DFT results

Crystal; Space group; System; Method; Result
trigonal Si3CGe2; No. 156; neutral Ge vacancy (V_Ge) (site 1 of 4), 36-atom simulation cell; r²SCAN; "net μ_spin per cell 0.000 μ_B; maximum local spin moment 0.000 μ_B"
InAlNSb; P3m1; neutral Sb-on-Al antisite, 36-atom cell; GGA-PBE; "average outward displacement of the defect's nearest neighbors -0.052 Å; maximum change in position of a host atom 0.292 Å"